V_As near the interface of coherently strained Al₀.₂₅Ga₀.₇₅As on GaAs(001), 9.2 Å into the GaAs from interface 1, at a site bonded to 4 Ga | HISS (remark: one site in one model; the defect moves or rebonds away from this site; not converged with the cell's size; the same calculation in HSE06 missed its lab check) | transition level above valence band of GaAs (-1/-3) 1.04 eV
As_Ga defect near the HfO₂-on-GaAs(110) interface, 4.9 Å into the GaAs from interface 2, the lower (110) face of GaAs against HfO2, at a site bonded to 4 As | r²SCAN (remark: one site in one model; a metastable level in HSE06; the same calculation in HSE06 missed its lab check) | transition level above valence band of GaAs (-1/-2) 0.72 eV
a Ga dangling bond (backed by two As and one O) with Si in place of the Ga near the interface of Al2O3 on Ga-terminated GaAs(001), 0.5 Å into the GaAs from interface 2, the lower cation-terminated (001) face of GaAs against Al2O3 | HISS (remark: one site in one model; one charge is only metastable; includes a wider rearrangement of the stack; the same calculation in HSE06 missed its lab check) | transition level above valence band of GaAs (0/-1) 2.65 eV | transition level above valence band of GaAs (-1/-2) 1.63 eV
P vacancy near the pseudomorphic In₀.₅Ga₀.₅P/GaAs(001) interface, 6.3 Å into the In0.5Ga0.5P from interface 1, at a site bonded to 2 Ga + 2 In | r²SCAN (remark: one site in one model; a metastable level in HSE06; the same calculation in HSE06 missed its lab check) | transition level above valence band of GaAs (+1/0) 0.56 eV | transition level above valence band of GaAs (0/-1) 0.60 eV